Computed values

| Crystal | Space group | Case | Theory | Remark | Result |
|---|---|---|---|---|---|
| MgPr2Ge2 | #127 | - | HSE06 | 4f levels left out | computed band-gap energy 0.00 eV |
| HgNaCsF6 | #149 | - | r2SCAN | - | electron density-of-states effective mass 16 m0; conduction-band effective DOS at 300 K 1.6e+21 cm⁻³; energy separation to the next conduction band of the same spin 0.00 eV; density of states effective mass of holes 24 m0; valence band effective density of states N_v at 300 K 3e+21 cm⁻³; splitting between the top valence band and the next same-spin band 0.00 eV |
| SnY2S4 | #12 | Mössbauer signal from 119Sn nuclei | r2SCAN+rVV10 | - | Sn isomer shift δ (vs. CaSnO3 or SnO2) 4.07 mm/s; tin quadrupole splitting Δ 0.39 mm/s; main component V_zz of the EFG tensor at Sn -4.74 ×10²¹ V/m²; EFG asymmetry parameter η at the Sn site 0.04 |
| AmAuBr6 | #12 | - | r2SCAN+rVV10 | - | electron effective mass m_e* along the b direction 0.57 m0; electron effective mass m* along a direction tilted 19° from the reciprocal axis a* 35 m0 |
| Au4ScCa3 | #123 | - | r2SCAN | - | total DOS at the Fermi energy calculated with SOC 0.52 per eV per atom |
| SrInSn2 | P4/mmm | - | r2SCAN | - | density of states at the Fermi level 0.45 per eV per atom |
| MgSc3 | #123 | - | r2SCAN | - | density of states at the Fermi level 0.69 per eV per atom |
| BaLa2Zn3 | P4/mmm | - | r2SCAN | - | interband ε_2 at 3 eV 6.3; interband ε_2 at 5 eV 4.6 |
| Ca2LaPd2 | P21/m | - | r2SCAN | - | λ at the reflectance dip 430 nm; reflectivity at the bottom of the spectral dip 36 % |
| VTl2I4Br2 | #12 | - | r2SCAN+U+rVV10 | - | electron band mass 3.00 m0 |
| Pt9Zr2Ge | #123 | - | r2SCAN | - | shortest Pt–Ge bond length 2.81 angstrom; shortest Pt–Pt distance 2.81 angstrom; shortest Zr–Pt bond length 2.82 angstrom |
| Ca2Ir3AuGe4 | P-4m2 | - | r2SCAN | - | n(Ge 4p) per atom summed over filled states 3.0; E_F-referenced center of mass of the occupied Ge 4p partial DOS -3.98 eV |
| PuSc2Li3Te6 | #12 | - | r2SCAN+rVV10 | - | main component V_zz of the EFG tensor at Sc -0.35 ×10²¹ V/m²; EFG asymmetry parameter η at the Sc site 0.16; Sc quadrupolar coupling magnitude 1.86 MHz; maximum scandium nuclear quadrupole resonance (NQR) frequency 0.397 MHz |
| YIrIn2 | Cmcm | - | r2SCAN | - | average Bader volume of Y 16.4 Å³; average Bader volume of Ir 26.6 Å³; average Bader volume of In 22.2 Å³ |
| PdGdSb2 | #129 | - | r2SCAN | - | average Bader charge of Gd 1.58 e; average Bader charge of Pd -0.61 e; average Bader charge of Sb -0.48 e |
| PaLiK2S4 | #10 | - | r2SCAN+rVV10 | - | average Bader charge of K 0.80 e; average Bader charge of Li 0.91 e; average Bader charge of Pa 2.35 e; average Bader charge of S -1.21 e |
| CaAu4Al8Si | P4mm | - | r2SCAN | - | average Bader volume of Ca 14.1 Å³; average Bader volume of Au 37.5 Å³; average Bader volume of Al 8.1 Å³; average Bader volume of Si 30.3 Å³ |
| Zr2Ni6Zn | P-3m1 | - | r2SCAN | - | real part of the dielectric function at 633 nm -4.6; ε_2 at 633 nm 26 |
| RbAgAl2Br8 | P-3 | - | r2SCAN+rVV10 | - | average Bader volume of Rb 31.1 Å³; average Bader volume of Ag 20.0 Å³; average Bader volume of Al 5.3 Å³; average Bader volume of Br 38.7 Å³ |
| Mo3TlSe3 | #176 | - | r2SCAN+rVV10 | - | real part of the dielectric function at 633 nm 20; ε_2 at 633 nm 4.6 |
| Zn2Mg5Ca | #71 | - | r2SCAN | - | partial DOS of Ca 3d states at E_F per eV and Ca atom 0.58; partial DOS of Zn 3d states at E_F per eV and Zn atom 0.003 |
| Na2Tl3I3Br2 | I4/mmm | - | r2SCAN shifted to the HSE06 gap + spin-orbit coupling | - | n(0) 2.14; ε_∞ 4.57; refractive index at 589 nm 2.32; long-wavelength refractive-index anisotropy 0.077; birefringence value (Δn) at λ = 589 nm 0.146; direct absorption edge (α = 1 μm⁻¹) 2.59 eV |
| La2ScAgO | P4/mmm | - | r2SCAN | - | La magnetic moment 0.06 μB; Sc magnetic moment 0.16 μB |
| RuRhAcO6 | #149 | - | r2SCAN | - | average volume per atom 13.9 Å^3/atom |